Computed values

Within r2SCAN, Pt2IrNi9 (P4/mmm) is found to have a Fermi-level density of states of 1.20 per eV per atom.
ScTi2ZnC (P4/mmm) was studied in r2SCAN, where its mean net atomic charge of Sc from Bader analysis equals 1.54 e, its mean net atomic charge of Ti from Bader analysis equals 1.28 e, its mean net atomic charge of Zn from Bader analysis equals -1.74 e and its mean net atomic charge of C from Bader analysis equals -2.37 e.
FeCr9B6 (I4/m) was studied in r2SCAN, where its nearest-neighbour B–B distance equals 1.80 Å, its NN Fe–B separation equals 2.14 Å and its NN Cr–B separation equals 2.16 Å.
Ba3FeSb2O6 (C2/m) was studied in r²SCAN+U, where its single-crystal elastic constant C44 equals 39.3 GPa, its single-crystal elastic constant C55 equals 37.7 GPa, its single-crystal elastic constant C66 equals 46.5 GPa, its single-crystal elastic constant C15 equals -2.7 GPa, its single-crystal elastic constant C25 equals 12.1 GPa and its single-crystal elastic constant C35 equals -0.6 GPa.